Computed values

We ran rev-vdW-DF2 on HI adsorbed on Ru(0001) with a precoverage of 2.9 PF$_{3}$ nm⁻² (supercell area of 1.02 nm²) and found that its shortest I–Ru bond length between adsorbate and surface is 2.72 Å and its intra-adsorbate I–H bond length is 1.69 Å.